According to r2SCAN meta-GGA, BiRhF6 (space group No. 148) has a mh* (ab plane) of 4.0 mₑ and a m*h,∥c of 3.0 mₑ.
At the r²SCAN+rVV10 level, Ba2P2Se6 (space group R-3) shows a mh* (ab plane) of 0.77 mₑ and a m*h,∥c of 0.84 mₑ.
According to r2SCAN meta-GGA, PZT 50/50 (Pb2ZrTiO6) (space group No. 99) has a mh* (ab plane) of 0.47 mₑ and a m*h,∥c of 1.3 mₑ.
According to r²SCAN+rVV10, Cs2Y2UTe6 (space group No. 12) has a hole effective mass along b of 5.5 mₑ, a hole effective mass at 7° from the a axis of 9.8 mₑ and a valence-band hole effective mass at an angle of 7° to the reciprocal axis c* of 33 mₑ.
At the r²SCAN+rVV10 level, CuSnSbSe3 (space group No. 11) shows a hole effective mass along b of 0.14 mₑ, a hole mass 5° off the bc-plane normal of 0.49 mₑ and a valence-band hole effective mass at an angle of 5° to c of 1.5 mₑ.
At the r²SCAN+rVV10 level, C20H22F4I2N4O2 (space group No. 2) shows a hole mass 12° off the bc-plane normal of 4.7 mₑ and a mh* (12° from b) of 5.9 mₑ.
According to r2SCAN meta-GGA, Na2YAcF8 (space group No. 119) has a mh* (ab plane) of 4.0 mₑ and a m*h,∥c of 5.3 mₑ.
According to r2SCAN meta-GGA, InBS2 (space group No. 166) has a mh* (ab plane) of 0.81 mₑ and a m*h,∥c of 4.7 mₑ.
According to r²SCAN+rVV10, HTeO3 (space group No. 33) has a m*h,∥c of 1.5 mₑ, a hole effective mass along b of 3.0 mₑ and a hole eff. mass (a direction) of 3.0 mₑ.
According to r²SCAN+U, Na2SrMnV2O8 (space group P21/c) has a m*h,∥c of 2.4 mₑ and a hole effective mass along b of 7.8 mₑ.
According to r²SCAN+rVV10, Ba2Ge2Te5 (space group Pna21) has a m*h,∥c of 0.96 mₑ, a hole effective mass along b of 1.1 mₑ and a hole eff. mass (a direction) of 2.5 mₑ.
According to r2SCAN meta-GGA, SrTcO3 (space group Imma) has a hole eff. mass (a direction) of 1.5 mₑ, a m*h,∥c of 1.6 mₑ and a hole effective mass along b of 7.6 mₑ.
At the r2SCAN meta-GGA level, KRuInH6 (space group P312) shows a mh* (ab plane) of 6.9 mₑ.
At the r²SCAN+rVV10 level, RbTmSnCl6 (space group No. 149) shows a mh* (ab plane) of 7.0 mₑ and a m*h,∥c of 9.7 mₑ.
According to r²SCAN+rVV10, Cs4AuH2Cl (space group No. 10) has a hole effective mass along b of 0.63 mₑ, a valence-band hole effective mass at an angle of 14° to c of 0.76 mₑ and a hole mass 14° off the bc-plane normal of 0.86 mₑ.
According to r2SCAN meta-GGA, YSiS3 (space group No. 14) has a hole mass 23° off the bc-plane normal of 0.72 mₑ, a hole mass 3° off [10−1] of 1.1 mₑ and a hole effective mass along b of 3.6 mₑ.
At the r²SCAN+rVV10 level, C7H5CuN5O3 (space group No. 2) shows a mh* (11° from b) of 5.0 mₑ, a hole mass 12° off [101] of 14 mₑ and a hole mass 30° off the bc-plane normal of 17 mₑ.
According to r2SCAN meta-GGA, LiCe2Ag3S6 (space group C2/m) has a m*h,∥c of 0.41 mₑ, a hole effective mass along b of 1.5 mₑ and a mh* normal to the bc plane of 30 mₑ.
At the r2SCAN meta-GGA level, Sr2N2Cl (space group C2/c) shows a hole effective mass along b of 1.9 mₑ, a hole mass 7° off the bc-plane normal of 6.7 mₑ and a valence-band hole effective mass at an angle of 7° to c of 13 mₑ.
At the r²SCAN+U level, Na3Sc3CrO8 (space group R-3m) shows a mh* (ab plane) of 4.0 mₑ.
According to r²SCAN+U, Rb2PbCoO4 (space group No. 82) has a mh* (ab plane) of 1.6 mₑ and a m*h,∥c of 20 mₑ.
At the r2SCAN meta-GGA level, AgMgPt2O6 (space group No. 65) shows a hole effective mass along b of 1.9 mₑ, a hole eff. mass (a direction) of 4.3 mₑ and a m*h,∥c of 8.5 mₑ.
At the r²SCAN+rVV10 level, Cs4PaSe4 (space group I-42m) shows a mh* (ab plane) of 22 mₑ and a m*h,∥c of 45 mₑ.
At the r2SCAN meta-GGA level, NaCr5Se8 (space group C2/m) shows a hole mass 15° off [10−1] of 0.44 mₑ, a hole effective mass along b of 1.8 mₑ and a hole mass 26° off [101] of 7.6 mₑ.